Computed values

Calculations on trisilylamine adsorbed on bare bixbyite Y2O3(111) (molecular adsorbate, areal density 0.52 nm⁻²) with r²SCAN+rVV10 (remark: at best metastable, as a reacted form is lower in r2SCAN+rVV10) yield a shortest adsorbate–surface Si–Y distance of 3.35 angstrom, a shortest adsorbate–surface H–Y distance of 2.25 angstrom, a shortest adsorbate–surface Si–O distance of 1.69 angstrom, a largest change in Si-H bond length on adsorption of 0.212 angstrom and a largest change in Si-N bond length on adsorption of 0.111 angstrom.